compound & space group & system & method & remark & isotropic component of the aluminum-27 hyperfine interaction [MHz] & b(²⁷Al) = (A$_{∥}$ − A$_{iso}$)/2 [MHz] \\
\hline
wurtzite AlN & P63mc & Zr on Al's site next to a vacancy of Al, charge -1, spin 1/2, about C1 symmetry, nucleus: Al with 4 N at 1.87 to 1.89 Å, 1.87 Å from the atom with the most spin & r2SCAN on HSE06 geometries & the isotropic part lacks core polarization & -29.3 & 1.10 \\